Ga₃Al₃N₄As₂ (#8)
functional: PET-OMat-S (machine-learned potential)
cell volume per atom: 14.6 Å³ per atom

KGaOSe (Pmm2)
functional: DFT (PBEsol)
cell volume per atom: 22.0 Å³ per atom

TaW2Nb (F-43m)
functional: PET-OMat-S (machine-learned potential)
bulk modulus K: 232 GPa

SnBr2 (Pnma)
functional: rev-vdW-DF2
average electron effective mass: 0.53 m₀

CdZnO₂ (#156), +4.5% biaxial strain in the (0001) plane, other dimensions held
functional: DFT (PBEsol)
energy relative to the unstrained structure: 36.90 meV/atom
⟨σ_∥⟩ (tension positive): 8.859 GPa

MgCd₄ZnTe₆ (#8), +1% biaxial strain in the (001) plane, other dimensions held
functional: DFT-LDA
calculated E_g: 0.72 eV

CdZn2In2O6 (R3m)
functional: DFT (PBE)
remark: doubtful: it includes the strain energy of another functional's geometry
ΔH_f: -1.38 eV per atom

InAlSeTe (#156), -0.8% biaxial strain in the (0001) plane
functional: rev-vdW-DF2
cell volume per atom: 30.1 Å³ per atom

WSSe, two-dimensional crystal
functional: HSE06@PBE
calculated E_g: 2.26 eV

Sc₂Al₃BN₆ (#8)
functional: PET-OMAD-S+D3(BJ) (machine-learned potential)
cell volume per atom: 10.5 Å³ per atom

HfZr₃Si₄ (#6)
functional: SevenNet-0 (machine-learned potential)
cell volume per atom: 17.7 Å³ per atom

Ga₃AlO₆ (#8)
functional: DFT (PBEsol)
cell volume per atom: 10.4 Å³ per atom